DFT results

Mo (Im-3m), Ir on Mo's site at the 1/2⟨111⟩ 71° mixed dislocation, Burgers vector 1/2⟨111⟩, line along ⟨111⟩, glide plane (110), one defect per 8.1 Å of line by GGA-PBEsol -> nearest-neighbor distance of Ir in the bulk 2.74 Å, Löwdin charge of Ir in the bulk 0.24 e
iridium interstitial in amorphous La2Si2O7, charge -1, mean over cells' lowest sites by r²SCAN (remark: this method missed its lab check; a learned potential made the glass) -> dNN of Ir 2.04 Å
interstitial Ir in organosilicate glass (SiCOH), CH3/Si = 1/3, charge +1, mean over cells' lowest sites by r²SCAN (remark: this method missed its lab check; the glass is a bond-switching model) -> dNN of Ir 1.54 Å
iridium interstitial in amorphous Si2N2O, charge -1, mean over cells' lowest sites by r²SCAN (remark: this method missed its lab check; a learned potential made the glass; the guest binds to a flaw of the glass in some cells) -> dNN of Ir 2.04 Å